First-principles data

optB88-vdW gives Ba2SrSiCl2 (space group Immm) (remark: without LO-TO splitting) a maximum zone-center phonon frequency (no LO-TO splitting) of 229 1/cm.